| Crystal | Symmetry | Case | Functional | Surface formation energy [J/m²] |
|---|---|---|---|---|
| (100) Ti2NbGe2 surface | P4/mbm, No. 127 | thickness t = 10.2 Å | SevenNet-0 (machine-learned potential) | 2.06 |